Calculated properties

Nb4Ni3Pt (Fmm2, #42) by PBEsol -> atomic volume 14.4 A^3/atom
NbVS5 (P21/m), sheet, 2 layers by r2SCAN+D3(BJ) -> work function φ 4.93 eV
AlInPd3Pt3 (C2/m, #12) by optB86b-vdW -> atomic volume 15.5 A^3/atom
Ti6CrGa5 (Immm) by HSE06 -> density of states N(E) averaged over approximately EF ± 0.4 eV 0.541 states/eV per atom